{"compound": "VOBr", "system": "atomically thin sheet", "method": "DFT-HSE06", "largest atomic spin magnetic moment [μB]": 1.884}
{"compound": "Fe2Ca2OS2F2", "space_group": "I4/mmm, No. 139", "system": "in the unit cell of Sr2Fe2OS2F2", "method": "DFT-PBEsol", "largest atomic spin magnetic moment [μB]": 3.161}
{"compound": "Ti3MnNaO8", "space_group": "Cm, No. 8", "method": "DFT-r2SCAN", "largest atomic spin magnetic moment [μB]": 3.710}
{"compound": "VTlMgO4", "space_group": "Pnma, No. 62", "method": "PBE+U", "largest atomic spin magnetic moment [μB]": 0.000}
{"compound": "Mn2CaB2O7", "space_group": "R32, No. 155", "method": "DFT-r2SCAN", "largest atomic spin magnetic moment [μB]": 3.830}
{"compound": "AgCo4Mn3O12", "space_group": "Im-3, No. 204", "method": "DFT-r2SCAN", "largest atomic spin magnetic moment [μB]": 3.750}
{"compound": "Pr2TiAlO6", "space_group": "R-3", "system": "+1% uniaxial strain along [0001], other dimensions held", "method": "DFT-r2SCAN", "largest atomic spin magnetic moment [μB]": 2.142}
{"compound": "AlFeLa2O6", "space_group": "P4/mmm, No. 123", "method": "DFT-PBE", "remark": "doubtful", "largest atomic spin magnetic moment [μB]": 1.985}
{"compound": "Ni3Bi4O6F6", "space_group": "I-43m", "method": "DFT-r2SCAN", "largest atomic spin magnetic moment [μB]": 1.730}
{"compound": "MnSr2O4", "space_group": "I4/mmm, No. 139", "system": "+1.6% equibiaxial strain in (001)", "method": "PBE+U", "largest atomic spin magnetic moment [μB]": 3.048, "lab value": "unstrained MnSr2O4 (K2NiF4 type, I4/mmm): ordered moment 2.42 μB (for Mn, along c, neutron diffraction)"}
{"compound": "VCuCl2F", "space_group": "C2/m", "system": "at 4.5 GPa", "method": "DFT-PBEsol", "remark": "doubtful: it relaxed to a cell whose proportions differ from the given one's by over 8%", "largest atomic spin magnetic moment [μB]": 2.264}
{"compound": "V2FeMgO6", "space_group": "P1, No. 1", "method": "DFT-r2SCAN", "largest atomic spin magnetic moment [μB]": 3.990}
{"compound": "Mn2ScF8", "space_group": "I-42m, No. 121", "method": "PBE+U", "largest atomic spin magnetic moment [μB]": 4.340}
{"compound": "MnCaLiF6", "space_group": "Cc, No. 9", "method": "PBE+U", "largest atomic spin magnetic moment [μB]": 3.820}
{"compound": "Co3NbLi4O8", "space_group": "R-3m, No. 166", "method": "DFT-PBEsol", "largest atomic spin magnetic moment [μB]": 2.665}
{"compound": "NiInCa3O6", "space_group": "R-3c, No. 167", "method": "PBE+U", "largest atomic spin magnetic moment [μB]": 1.440}
{"compound": "VCr3Li3O8", "space_group": "C2/m, No. 12", "method": "PBE+U", "largest atomic spin magnetic moment [μB]": 2.920}
{"compound": "olivine FeLiAsO4", "method": "DFT (LDA)", "largest atomic spin magnetic moment [μB]": 3.595}
{"compound": "Cu3Ni2", "space_group": "R-3m, No. 166", "system": "+3% axial strain in the [0001] direction", "method": "DFT-PBEsol", "remark": "doubtful", "largest atomic spin magnetic moment [μB]": 0.000}
{"compound": "Mn2Na2AsSb", "space_group": "P4mm, No. 99", "system": "-2.25% equibiaxial strain in (001)", "method": "DFT (LDA)", "largest atomic spin magnetic moment [μB]": 3.802}
{"compound": "PrN", "space_group": "Fm-3m, No. 225", "method": "HSEsol", "largest atomic spin magnetic moment [μB]": 1.746}
{"compound": "Sr2HfFeO6", "space_group": "Fm-3m", "system": "spins ferromagnetic", "method": "revPBE", "largest atomic spin magnetic moment [μB]": 1.580}
{"compound": "MnCdSeTe", "space_group": "Cm, No. 8", "system": "+1.5% axial strain in the [100] direction", "method": "DFT-PBE", "largest atomic spin magnetic moment [μB]": 4.090}
{"compound": "ZrHfCr2N4", "space_group": "Cmmm, No. 65", "system": "-4.5% equibiaxial strain in (001)", "method": "HSEsol", "largest atomic spin magnetic moment [μB]": 3.100}